First-principles data

DD-r2SCAN run on monoclinic HfO2 (space group P2_1/c, monoclinic), hydrogen–nitrogen complex (H(i)–N(i)), total magnetic moment 0 μB for q = 0 and 1 μB for q = -1 (remark: a lower electronic state was found; one charge is never the lowest (negative U); the host also self-traps holes; from an extrapolated curve; such barriers missed their lab check, and real ones can be far lower) finished: nonradiative hole capture barrier in the Marcus approximation, charge state -1 before capture = 0.05 eV
r2SCAN meta-GGA run on 4H-SiC (space group P63mc), Cl on C's site next to a vacancy of C, on the hexagonal site of C and the hexagonal site of C, net spin 0 μB at charge +1 and 1 μB at charge 0 (remark: the carrier changes its orbital on the way; such barriers missed their lab check, and real ones can be far lower) finished: Marcus-theory energy barrier to electron capture, initial charge +1 = 0.00 eV, nonradiative hole capture barrier in the Marcus approximation, charge state 0 before capture = 0.96 eV
HISS run on diamond cubic Si (space group Fd-3m), interstitial Sc, net spin 2 μB at charge +1 and 3 μB at charge 0 (remark: the spin is unsure; such barriers missed their lab check, and real ones can be far lower) finished: Marcus-theory energy barrier to electron capture, initial charge +1 = 0.10 eV
HISS run on beta-Si3N4, osmium replacing silicon (Os(Si)), total magnetic moment 0 μB for q = 0 and 1 μB for q = -1 (remark: such barriers missed their lab check, and real ones can be far lower) finished: Marcus-theory energy barrier to electron capture, initial charge 0 = 1.00 eV
HISS run on monoclinic ZrO2, indium replacing zirconium (In(Zr)), total magnetic moment 2 μB for q = +1 and 1 μB for q = 0 (remark: the same atoms are lower as another defect; the carrier changes its orbital on the way; the host also self-traps holes; such barriers missed their lab check, and real ones can be far lower) finished: nonradiative hole capture barrier in the Marcus approximation, charge state 0 before capture = 0.02 eV
r2SCAN meta-GGA run on wurtzite GaN (space group P6_3mc, hexagonal), silicon replacing nitrogen (Si(N)), total magnetic moment 0 μB for q = +5 and 1 μB for q = +4 (remark: it has rearranged away from the named sites; one charge is never the lowest (negative U); the same atoms are lower as another defect; an unsure charge correction; the carrier changes its orbital on the way; such barriers missed their lab check, and real ones can be far lower) finished: Marcus-theory energy barrier to electron capture, initial charge +5 = 0.64 eV, height of the crossing point above the initial-state minimum in the configuration coordinate diagram, hole capture at q = +4 = 0.17 eV, nonradiative hole capture barrier in the Marcus approximation, charge state +4 before capture = 0.16 eV
DD-r2SCAN run on InGaZnO4 (space group P2/m, monoclinic), gallium–oxygen divacancy (V(Ga)–V(O)), ordered-cation model, O site with local environment Ga×2, Zn×2, mean 1.99 Å, N↑ − N↓ equivalent to 2 μB at q = +1 and 1 μB at q = 0 (remark: one charge is never the lowest (negative U); such barriers missed their lab check, and real ones can be far lower) finished: Marcus-theory energy barrier to electron capture, initial charge +1 = 0.37 eV, nonradiative hole capture barrier in the Marcus approximation, charge state 0 before capture = 0.02 eV
HSE06 hybrid DFT run on zinc-blende Si0.5Ge0.5, iron replacing silicon (Fe(Si)), chemically ordered alloy, total spin moment of 4 μ_B in the 0 charge state and 5 μ_B in the -1 charge state (remark: the spin is unsure; such barriers missed their lab check, and real ones can be far lower) finished: nonradiative hole capture barrier in the Marcus approximation, charge state -1 before capture = 0.12 eV
r2SCAN meta-GGA run on low quartz (SiO2), hafnium–vacancy complex (Hf(Si)–V(O)), total magnetic moment 1 μB for q = +1 and 0 μB for q = 0 (remark: one charge is never the lowest (negative U); such barriers missed their lab check, and real ones can be far lower) finished: Marcus-theory energy barrier to electron capture, initial charge +1 = 1.96 eV, height of the crossing point above the initial-state minimum in the configuration coordinate diagram, hole capture at q = 0 = 0.05 eV, nonradiative hole capture barrier in the Marcus approximation, charge state 0 before capture = 0.02 eV
DD-r2SCAN run on α-Al2O3 (space group R-3c, rhombohedral), iridium interstitial defect (Ir(i)), overall spin moment 0 μB when the defect charge is +3, 1 μB when it is +2, metastable arrangement when it is +3 (remark: the same atoms are lower as another defect; the carrier changes its orbital on the way; such barriers missed their lab check, and real ones can be far lower) finished: Marcus-theory energy barrier to electron capture, initial charge +3 = 1.09 eV, height of the crossing point above the initial-state minimum in the configuration coordinate diagram, hole capture at q = +2 = 1.49 eV, nonradiative hole capture barrier in the Marcus approximation, charge state +2 before capture = 1.16 eV
HISS run on ordered Hf0.5Zr0.5O2 (space group Pc, monoclinic), gallium replacing hafnium (Ga(Hf)), total magnetic moment 1 μB for q = 0 and 0 μB for q = -1 (remark: the same atoms are lower as another defect; such barriers missed their lab check, and real ones can be far lower) finished: Marcus-theory energy barrier to electron capture, initial charge 0 = 2.08 eV
r2SCAN meta-GGA run on diamond-cubic Ge (space group Fd-3m), Fe on Ge's site, net spin 2 μB at charge 0 and 3 μB at charge -1, in a metastable form at charge -1 (remark: the spin is unsure; may be a broken-symmetry spin state; a lower electronic state was found; depends on the cell's size; the carrier changes its orbital on the way; such barriers missed their lab check, and real ones can be far lower) finished: Marcus-theory energy barrier to electron capture, initial charge 0 = 0.32 eV, nonradiative hole capture barrier in the Marcus approximation, charge state -1 before capture = 0.05 eV